ωB97M(2) with measured sublimation enthalpies and rev-vdW-DF2's formation energy of the solid predicts that the overall reaction 5 Mo(CO)₆(g) + 9 SiH₂Cl₂(g) → Mo₅Si₃(s) + 6 SiHCl₃(g) + 30 CO(g) + 6 H₂(g) (remark: the same calculation in ωB97M-V missed its lab check) has a reaction enthalpy ΔH at T = 298 K of 11.37 eV.
ωB97M(2) with measured sublimation enthalpies gives the reaction Co(acac)2(g) + 4 Zn(C2H5)2(g) → Co(s) + 4 Zn(g) + 2 CH3CCH(g) + 8 C2H4(g) + 4 CO(g) + 7 H2(g) (acac: acetylacetonate) (remark: the same calculation in ωB97M-V missed its lab check) a reaction enthalpy ΔH at T = 298 K of 15.85 eV.
ωB97M-V with measured sublimation enthalpies predicts that the reaction WCl₅(g) + 5/2 HCHO(g) → W(s) + 5/2 CO(g) + 5 HCl(g) (remark: this method missed its lab check) has a reaction enthalpy ΔH at T = 298 K of -0.21 eV.
ωB97M(2) with measured sublimation enthalpies and rev-vdW-DF2's formation energy of the solid predicts that the reaction Cu(hfac)(cod)(g) + Al(CH3CH(CH2)CH3)3(g) → CuAl(s) + cod(g) + 1/3 CH3C(CH2)CH3(g) + 14/3 CH2CCH2(g) + 5/3 CO(g) + 1/3 H2O(g) + 6 HF(g) (cod: 1,5-cyclooctadiene, hfac: hexafluoroacetylacetonate) (remark: the same calculation in ωB97M-V missed its lab check) has a reaction enthalpy ΔH at T = 298 K of 9.00 eV.